Simulation summary

| crystal | space group | case | functional | E_f [eV] |
|---|---|---|---|---|
| PdNi₃In₆ | P3m1 | neutral carbon interstitial, 30-atom cell, μ_i = μ_i(pure element) | MACE-MPA-0 (machine-learned potential) | 3.0 |